{"compound": "half-Heusler TiNiSb(110)", "method": "r2SCAN+rVV10", "surface energy [J/m2]": 1.35}
{"compound": "rhombohedral magnesium indium nitride (MgIn2N2)", "space_group": "R-3m, #166", "method": "r2SCAN+rVV10", "average volume per atom [Å³ per atom]": 14.4}
{"compound": "CrHfSbO6", "space_group": "P-31c", "system": "temperature: 300", "method": "r2SCAN+U", "4-phonon to total scattering rate ratio τ_4ph⁻¹/τ_tot⁻¹ for heat-carrying modes (phonon BTE, r2SCAN+U, 300 K) [%]": 2.8, "thermal-conductivity-weighted median phonon mean free path Λ50 at 300 K (Boltzmann transport, r2SCAN with Hubbard U) [nm]": 135.4}
{"compound": "cubic thulium silver antimonide (Tm3Ag3Sb4)", "space_group": "I-43d, #220", "system": "carriers: holes", "method": "full matrix elements in PBEsol, on HSE06's bands", "mobility of holes computed using the full matrix elements [cm² V⁻¹ s⁻¹]": 24}